Calculated properties

Task: estimate the PBEsol on HSE06 geometries result for Au replacing Ti (Au_Ti) in antiferrodistortive SrTiO3 (charge 0, spin 1/2, about C1 symmetry, nucleus: Ti with 6 O at 1.83 to 2.02 Å, 3.95 Å from the atom with the most spin) (remark: not checked against measurements; this charge is never the stable one; some of the distortion may be the host's own).
Answer: e²qQ/h of ⁴⁷Ti -18.1 MHz

Task: estimate the PBEsol on HSE06 geometries result for a Ti–F defect pair (Ti_Mg–F_O) in rock-salt MgO (charge 0, spin 3/2, about Cs symmetry, nucleus: Ti with 5 O at 2.22 to 2.23 Å and 1 F at 2.28 Å, part of the defect and with the most spin) (remark: not checked against measurements).
Answer: e²qQ/h of ⁴⁷Ti 33.6 MHz

Task: estimate the PBEsol on HSE06 geometries result for Ti on Hf's site in HfO2 [Pca21] (charge +1, spin 1/2, about C1 symmetry, nucleus: Ti with 7 O at 1.89 to 2.26 Å, part of the defect, 2.14 Å from the atom with the most spin) (remark: not checked against measurements; a lower, rearranged state exists; the electron may be partly the host's own).
Answer: e²qQ/h of ⁴⁷Ti 30.3 MHz

Task: estimate the PBEsol on HSE06 geometries result for a Ti–Ge defect pair (Ti_Zr–Ge_Zr) in monoclinic ZrO2 (charge +1, spin 1/2, about C1 symmetry, nucleus: Ti with 7 O at 1.84 to 2.44 Å, part of the defect, 2.02 Å from the atom with the most spin) (remark: not checked against measurements; a lower, rearranged state exists; the sign means little, as η is near 1).
Answer: e²qQ/h of ⁴⁷Ti 24.9 MHz

Q: What does DD-PBE0 on HSE06 geometries give for a Ti–Ge defect pair (Ti_Ga–Ge_Ga) in monoclinic Ga2O3 (charge +1, spin 1/2, on the Ga site with 4 O at a mean 1.84 Å and the Ga site with 6 O at a mean 2.00 Å, about C1 symmetry, nucleus: Ti with 6 O at 1.96 to 2.13 Å, part of the defect and with the most spin) (remark: not checked against measurements)?
A: The e²qQ/h of ⁴⁷Ti is 34.2 MHz.